DFT results

| compound | symmetry | case | functional | result |
|---|---|---|---|---|
| wurtz-kesterite Ag$_{2}$S$_{4}$SiZn | - | uniaxial [001] strain of -3% | HSE06 | longest Ag–neighbour distance in the first coordination sphere 2.609 Å; ⟨ε$_{⊥}$⟩ 1.054 % |
| AgCo$_{2}$Zr$_{2}$ | Immm, No. 71 | +1.5% (001) biaxial strain | r²SCAN | longest Ag–neighbour distance in the first coordination sphere 2.680 Å; strain perpendicular to the (001) plane -1.551 % |
| Ag$_{3}$AlSn$_{2}$Sr$_{6}$ | C2, No. 5 | uniaxial [001] strain of +2% | PBEsol | longest Ag–neighbour distance in the first coordination sphere 2.911 Å; ⟨ε$_{⊥}$⟩ -0.431 % |
| Ag$_{3}$Pd$_{5}$ | Cmmm, No. 65 | uniaxial [010] strain of +1.6% | r²SCAN | longest Ag–neighbour distance in the first coordination sphere 2.860 Å; ⟨ε$_{⊥}$⟩ -0.625 % |
| Ag$_{2}$BGaSSe$_{3}$ | P1, No. 1 | - | r²SCAN | longest Ag–neighbour distance in the first coordination sphere 2.772 Å |
| Ag$_{2}$PdPt$_{5}$ | Immm, No. 71 | uniaxial [001] strain of -1.6% | r²SCAN | longest Ag–neighbour distance in the first coordination sphere 2.806 Å; ⟨ε$_{⊥}$⟩ 0.622 % |
| AgTi | Pmma, No. 51 | -1.2% (010) biaxial strain | r²SCAN | longest Ag–neighbour distance in the first coordination sphere 2.949 Å; strain perpendicular to the (010) plane 1.490 % |
| AgAu$_{6}$Li | Cmmm, No. 65 | uniaxial [010] strain of -0.75% | r²SCAN | longest Ag–neighbour distance in the first coordination sphere 2.901 Å; ⟨ε$_{⊥}$⟩ 0.334 % |
| BaCaIrAgN | Imma | +1% biaxial strain in the (001) plane | r²SCAN | longest Ag–neighbour distance in the first coordination sphere 3.325 Å; strain perpendicular to the (001) plane -0.920 % |
| orthorhombic Ag$_{3}$Sn | - | - | r²SCAN | longest Ag–neighbour distance in the first coordination sphere 3.047 Å |
| CuAgZnSiSTe3 | P1 | +1.6% biaxial strain in the (001) plane | HSE06 | longest Ag–neighbour distance in the first coordination sphere 2.783 Å; strain perpendicular to the (001) plane -1.918 % |
| Ag$_{2}$C$_{4}$KN$_{4}$Na | P2/m, No. 10 | at 4 GPa | PBEsol | longest Ag–neighbour distance in the first coordination sphere 2.007 Å; (V − V$_{0}$)/V$_{0}$ -22.98 % |
| Ag$_{2}$S$_{3}$Si | Cc, No. 9 | uniaxial [010] strain of -3% | r²SCAN | longest Ag–neighbour distance in the first coordination sphere 2.624 Å; ⟨ε$_{⊥}$⟩ 1.294 % |
| AgCu$_{3}$Nb$_{6}$ | Amm2, No. 38 | -1.5% (010) biaxial strain | r²SCAN | longest Ag–neighbour distance in the first coordination sphere 3.313 Å; strain perpendicular to the (010) plane 1.274 % |
| NiAg5 | Cmmm | - | r²SCAN | longest Ag–neighbour distance in the first coordination sphere 2.936 Å |
| AgSeTl | Pnma, No. 62 | - | HSE06 | longest Ag–neighbour distance in the first coordination sphere 3.014 Å |